Calculated properties

crystal & symmetry & case & functional & surface formation energy [J/m2] & experiment \\
\hline
Nb5Ge3 & I4/mcm & (111) surface & r²SCAN & 2.10 & - \\
cubic ZrO2 & Fm-3m & (111) surface & r²SCAN & 1.06 & ZrO2 (amorphous): mean surface energy = 0.7 J/m² (surface enthalpy, derived from calorimetric data) \\